Computed values

| compound | space group | theory | remark | result |
|---|---|---|---|---|
| strontium platinum germanide (Sr2PtGe2) | C2/m | r²SCAN | metallic, and in good metals electrons carry most of the heat | Pugh's ductility index (B/G) 1.86; longitudinal wave velocity 3.81 km s⁻¹; transverse sound velocity 2.13 km s⁻¹; average elastic wave velocity vm 2.37 km s⁻¹; Debye temperature (ΘD) 239 K; minimum lattice thermal conductivity 0.51 W/m-K |
| intermetallic MgRhSn4 | I4/mcm | r²SCAN | - | electronic density of states N(EF) with SO coupling 0.44 per eV per atom |
| NaCl-type BiSc | - | r²SCAN+rVV10 | - | average net Bader charge per Sc atom 1.55 e; average net Bader charge per Bi atom -1.55 e |
| cesium rubidium selenide (CsRbSe5) | Cm | r²SCAN+rVV10 | - | bandgap pressure coefficient αP -28.9 meV/GPa; calculated V(dE_g/dV) 0.55 eV; calculated dE_g^dir/d ln V -0.46 eV; bulk modulus 18.9 GPa |
| MgCO3 | Pnma | r²SCAN | - | EFG Vzz (Mg) -0.68 ×10²¹ V/m²; EFG asymmetry parameter η at the Mg site 0.85; absolute value of the nuclear quadrupole coupling constant of magnesium 3.26 MHz; highest ν_NQR(Mg) 0.884 MHz; EFG Vzz (C) 3.44 ×10²¹ V/m²; EFG asymmetry parameter η at the C site 0.03 |
| RbPaV2O8 | P-3m1 | r²SCAN | - | EFG Vzz (Rb) -1.99 ×10²¹ V/m²; EFG asymmetry parameter η at the Rb site 0.00; absolute value of the nuclear quadrupole coupling constant of rubidium 6.43 MHz; highest ν_NQR(Rb) 3.21 MHz; EFG Vzz (Pa) -23.5 ×10²¹ V/m²; EFG asymmetry parameter η at the Pa site 0.00 |
| intermetallic PtCu3 | I4/mmm | r²SCAN | - | 5d orbital population per Pt atom (occupied states) 9.3; platinum 5d band centre (filled states only, Fermi level at zero) -3.29 eV; 3d orbital population per Cu atom (occupied states) 9.8; copper 3d band centre (filled states only, Fermi level at zero) -2.66 eV |
| intermetallic HfTa2Cr8Al | P3m1 | r²SCAN | - | ρλ along the worst axis 17.8 ×10⁻¹⁶ Ω m² |
| ZnAg2SeBr2 | Cmc21 | r²SCAN+rVV10 shifted to the HSE06 gap | - | index of refraction for a-polarized light (589 nm) 2.24; real part of the refractive index for E ∥ b at 589 nm 2.30; n (E ∥ c, λ = 589 nm) 2.35 |
| yttrium iridium silver carbide (Y2IrAgC) | P4/mmm | r²SCAN | - | CIELAB lightness L* 70; color coordinate a* 1; color parameter b* -3; C* value in CIELAB color space 4 |
| K4ThMo4O16 | I41/a | r²SCAN | - | average net Bader charge per K atom 0.89 e; average net Bader charge per Th atom 2.93 e; average net Bader charge per Mo atom 2.72 e; average net Bader charge per O atom -1.08 e |
| calcium lead tin chloride (CaPb2SnCl8) | P2/m | HSE | - | calculated direct gap Eg^dir 4.05 eV; calculated electronic band gap Eg with SOC included 3.17 eV; calculated minimum vertical band gap in the presence of SOC 3.48 eV |
| intermetallic Ce2Ni2Sn | Immm | r²SCAN | - | d ln M/d ln V 1.39; bulk modulus 72.6 GPa |
| CdBa2S2I2 | I4/mmm | r²SCAN+rVV10 | - | nearest-neighbour bond length d(Cd–S) 2.55 angstrom; nearest-neighbour bond length d(Ba–S) 3.24 angstrom; nearest-neighbour bond length d(Cd–I) 3.26 angstrom |
| intermetallic NiCu3 | Pmmn | r²SCAN | - | 3d orbital population per Ni atom (occupied states) 9.0; nickel 3d band centre (filled states only, Fermi level at zero) -1.34 eV; 3d orbital population per Cu atom (occupied states) 9.8; copper 3d band centre (filled states only, Fermi level at zero) -2.96 eV |
| lead mercury chloride (PbHgCl4) | C2/c | r²SCAN+rVV10 | - | effective mass of electrons 0.80 m0 |
| intermetallic Zr3Fe2Ir | P4/mmm | r²SCAN | - | ρλ along the worst axis 17.4 ×10⁻¹⁶ Ω m²; transport spin polarization 49 % |
| Cs2C2O4 | P21/c | r²SCAN | - | stiffness coefficient c44 8.4 GPa; stiffness coefficient c55 9.0 GPa; stiffness coefficient c66 10.0 GPa; stiffness coefficient c15 -1.4 GPa; stiffness coefficient c25 -1.2 GPa; stiffness coefficient c35 2.2 GPa |
| La2OSe2 | Pnma | r²SCAN+rVV10 | - | stiffness coefficient c44 25.2 GPa; stiffness coefficient c55 21.8 GPa; stiffness coefficient c66 17.1 GPa |
| TaLiSiO5 | C2/c | r²SCAN | - | me* at 4° from c 0.63 m0; me* (4° from a*) 1.6 m0; effective mass of electrons along the crystallographic b axis 21 m0 |
| strontium gold germanide (Sr2AuGe) | P4/mmm | r²SCAN | - | nearest-neighbour bond length d(Sr–Au) 3.31 angstrom; nearest-neighbour bond length d(Sr–Ge) 3.31 angstrom |
| Tl2Zr2SnSe6 | C2/m | r²SCAN+rVV10 | - | volume 28.7 Å³ per atom |
| Y10Si3Se7 | C2/m | r²SCAN | - | K0 77 GPa |
| intermetallic Cr3Pt5 | Cmmm | r²SCAN | - | average net Bader charge per Cr atom 1.05 e; average net Bader charge per Pt atom -0.63 e |
| C7H7BrN2O | P-1 | HSE | - | calculated energy gap 3.47 eV |
| sodium zinc cobalt fluoride (NaZnCo2F8) | Cmmm | r²SCAN+U | - | calculated direct gap Eg^dir 0.15 eV |
| Sc3SeI4Br3 | P3m1 | r²SCAN+rVV10 | - | EFG Vzz (Sc) -0.155 ×10²¹ V/m²; EFG asymmetry parameter η at the Sc site 0.33; absolute value of the nuclear quadrupole coupling constant of scandium 0.824 MHz; highest ν_NQR(Sc) 0.175 MHz; EFG Vzz (Se) -0.52 ×10²¹ V/m²; EFG asymmetry parameter η at the Se site 0.00 |
| potassium lithium tin telluride (K2Li2SnTe4) | Fmm2 | r²SCAN+rVV10 | - | nearest-neighbour bond length d(Li–Te) 2.75 angstrom; nearest-neighbour bond length d(Sn–Te) 2.76 angstrom; nearest-neighbour bond length d(K–Li) 3.57 angstrom |
| intermetallic Cu2TiSn | P4/mmm | r²SCAN | - | real part ε1 of the complex permittivity for 633 nm light 0.42; optical dielectric constant (imaginary part, 633 nm) 14 |
| Mg3K2SiP4 | C222 | r²SCAN | - | electron effective mass along [100] 0.38 m0; me*[001] 0.38 m0; effective mass of electrons along the crystallographic b axis 6.1 m0 |
| iron germanide (Fe2Ge3) | P-4c2 | r²SCAN | - | distance to the convex hull 144 meV per atom; atomisation energy per atom 4.09 eV per atom; ρ_calc 7.82 g/cm³ |
| intermetallic MgV2Rh3 | P4/mmm | r²SCAN | - | stiffness coefficient c11 332 GPa; stiffness coefficient c12 72.5 GPa; stiffness coefficient c13 138 GPa; stiffness coefficient c33 226 GPa; stiffness coefficient c44 97.1 GPa; stiffness coefficient c66 64.4 GPa |